Simulation summary

At the PET-MAD-S 1.6 (machine-learned potential) level, Mg2CdZnTe2Se2 (No. 25) shows a shear modulus (Hill average) of 18.20 GPa, a Young's modulus (Hill average) of 47.93 GPa, a highest zone-centre vibration of the computed cell of 279.9 cm⁻¹, an energy of mixing from Mg2CdZnTe4 and Mg2CdZnSe4 in the Pmm2 structure of 20.49 meV/atom, a Poisson's ratio (Hill average) of 0.317 and a longitudinal speed of sound in a polycrystal of 3.861 km/s.
According to HISS, HgCd2Sn2Te5 (Imm2) (on the lattice of HgPb2Sn2Te5) (remark: doubtful: this method may have relaxed the cell to another structure than the given one) has a density of states within about 0.2 eV of the Fermi level of 0.184 states/eV per atom.
At the PET-OMat-S (machine-learned potential) level, ordered Sc0.5In0.5N (No. 12) (+1.2% uniaxial strain along [001]) shows an energy relative to the unstrained cell of 1.329 meV/atom and a uniaxial stress, positive in tension of 2.862 GPa.
At the PBEsol level, TiNb2Ru2N5 (No. 156) (remark: without LO-TO splitting) shows a top optical phonon of 633 cm⁻¹.
According to PBEsol, Ta3V2N5 (No. 187) has a density of states within about 0.2 eV of the Fermi level of 0.118 states/eV per atom, a shear modulus (Hill average) of 253.7 GPa, a Young's modulus (Hill average) of 614.0 GPa, an elastic constant C11 of 655.4 GPa, an elastic constant C12 of 202.1 GPa and an elastic constant C13 of 150.2 GPa.
At the r2SCAN level, Rb3AuBr2 (Immm) shows a static permittivity of 5.1.
At the r2SCAN+SOC level, SrCa3Ag6Al2 (R3m) shows a theoretical band gap of 0.00 eV.
According to r2SCAN, ordered In0.25Al0.75N (No. 156) (at 8 GPa) has a volume of 11.2 Å³ per atom.
At the optB88-vdW level, TiWS2Te2 (P-6m2) (+1% uniaxial strain along [11-20]) (remark: doubtful: the cells may be in different spin or electronic states, so their differences needn't come from the stated change) shows a net moment of 0.04 μB per atom.
According to PET-OMAD-S (machine-learned potential), Ti4C2SnP (No. 187) has a lowest optical phonon at the zone centre (negative if imaginary) of 85.24 cm⁻¹.
According to PBEsol, BAl3P3As (No. 6) (remark: doubtful) has a mean electronic relative permittivity of 9.724 and a long-wavelength refractive index (mean over directions) of 3.118.
According to MACE-MPA-0+D3(BJ) (machine-learned potential), Te4O9 (No. 148) has an energy of formation of -1.23 eV per atom.
At the PBEsol level, EuAg2Zn2 (No. 139) (on the lattice of CaAg2Zn2) (remark: doubtful) shows a density of states within about 0.2 eV of the Fermi level of 1.033 states/eV per atom.
According to SOGGA11, CsRbOsO2F4 (No. 8) (+1.5% biaxial strain in the (001) plane) has a volume of 24.9 Å³ per atom.
According to r2SCAN+SOC, Ba2Zn4Bi3P (No. 21) (-1.5% biaxial strain in the (001) plane) (remark: doubtful) has a density of states within about 0.2 eV of the Fermi level of 0.272 states/eV per atom and an energy relative to the unstrained cell of 3.375 meV/atom.
According to PBEsol, Sc2PdCu (No. 123) (on the lattice of Sc2PdAg) has a resistivity times mean free path, ρλ (in the basal plane) of 8.066 10⁻¹⁶ Ω m² and a resistivity times mean free path, ρλ (along c) of 9.404 10⁻¹⁶ Ω m².
At the r2SCAN level, AlGa3N2AsSb (Pmm2) shows a density of 5.539 g/cm³, a mean distance to the nearest neighbour of 2.132 Å, a lattice constant a of 3.529 Å, a lattice constant b of 7.365 Å, a lattice constant c of 5.317 Å and a mean distance from Al to its 2 nearest neighbours of 1.981 Å.
According to MGGAC, ordered Mg0.75Hg0.25Te (No. 215) (+1.5% uniaxial strain along [001]) has a theoretical smallest direct gap of 2.283 eV.
At the PBEsol level, Rb2PdAsP (No. 11) (+2.4% biaxial strain in the (001) plane) (remark: doubtful) shows a mean electronic relative permittivity of 7.397 and a long-wavelength refractive index (mean over directions) of 2.720.
At the rSCAN level, Nb2Re3 (C2/m) shows a theoretical band gap of 0.00 eV.
At the MACE-MPA-0+D3(BJ) (machine-learned potential) level, Sr2ScBiO6 (No. 148) shows a volume of 14.1 Å³ per atom.
As measured, LaC2 (I4/mmm) has a band gap of 0 eV (tI6 (CaC2 type), a metal, no gap). According to LDA+U, tetragonal lanthanum dicarbide (No. 139) has a theoretical band gap of 0.00 eV.
According to HSE06+D3(BJ), KSnFI2 (No. 11) (-3% biaxial strain in the (001) plane) has a theoretical band gap of 3.28 eV.
According to PBEsol, VW3 (No. 123) has a volume of 15.0 Å³ per atom.